DFT results

| Compound | Symmetry | System | Method | Remark | Result |
|---|---|---|---|---|---|
| antifluorite magnesium stannide | Fm-3m, cubic | - | SCAN | - | density of electronic states g(E) within roughly 0.4 eV on either side of the Fermi level 0.098 states/eV per atom |
| gold (Au) | - | point defect Mn<sub>Au</sub>, 1 in 27 | GGA-PBEsol | doubtful | density of electronic states g(E) within roughly 0.4 eV on either side of the Fermi level 0.312 states/eV per atom |
| ZnMg<sub>2</sub>O<sub>3</sub>(100) surface | C2/m, monoclinic | 6.4 Å film | PBE+D3(BJ) | doubtful: it includes the strain energy of another functional's geometry | surface energy γ 1.30 J/m2 |
| cadmium germanium arsenide (CdGeAs<sub>2</sub>) | - | (110)-oriented film, about 8 Å thick (on the ordered crystal's own axes) | HSEsol | - | electron affinity (EA) 4.29 eV |